Formula; Case; Functional; Remark; Result
a-HfO2 functionalized with OH at 6.7 groups/nm²; N atom (bonded to H, C and N) of intact adsorbed 1,2,4-triazole, coverage 0.84 × 10¹⁴ cm⁻²; PBEsol ΔSCF on r2SCAN+rVV10 geometries; "not checked against measurements; one small patch, and a learned potential made the glass"; core-level N 1s binding-energy shift (relative to N bonded to H, C and N in gaseous triazole) -1.35 eV
SiO2(101) (α-cristobalite, single SiOH: 4.9 nm⁻²); "N atom (in C6H16MoN3; bonded to H and Mo; accepting an H bond from O) of the adsorbed product of the step O-Mo(NtBu)2(NMe2)* → O-Mo(NtBu)(NMe2)(NH)* + Me2C=CH2 (earlier: Mo(NtBu)2(NMe2)2 binds at O-H and loses NMe2 as HNMe2), coverage 0.61 × 10¹⁴ cm⁻²"; HSE06 ΔSCF on r2SCAN+rVV10 geometries; "not checked against measurements; the product may have lower forms"; core-level N 1s binding-energy shift (relative to N bonded to C and Mo in gaseous Mo(NtBu)2(NMe2)2) 0.77 eV
beta-silicon nitride; magnesium-on-silicon substitution complexed with a vacancy on the nitrogen sublattice (Mg_Si–V_N), charge -1, on the N site with 3 Si at 1.73 Å, atom: N with 2 Si at 1.65 to 1.66 Å and 1 Mg at 1.94 Å, 1.9 Å from the defect; HSE06 ΔSCF on r2SCAN geometries; such values missed their lab check; "N 1s XPS chemical shift vs. the equivalent site in the defect-free crystal -2.17 eV; N 1s core-level binding energy shift relative to the average over N sites in the perfect crystal -2.07 eV"
H/Ru(0001) (1 ML, fcc hollow); N atom (bonded to 2 H and N) of intact adsorbed N2H4, coverage 0.99 × 10¹⁴ cm⁻²; r2SCAN ΔSCF on r2SCAN+rVV10 geometries; not checked against measurements; "N 1s binding energy shift with respect to N bound to 2 H and another N in gaseous N2H4 (adsorbate-free surface's work function added) -1.18 eV; ΔBE_initial(N 1s) vs N bonded to 2 H and N in gas-phase N2H4 (adsorbate-free surface WF added) 1.71 eV; final-state contribution to the N 1s core-level shift relative to N bonded to 2 H and N in gas-phase N2H4 after adding the work function of the adsorbate-free surface -2.89 eV"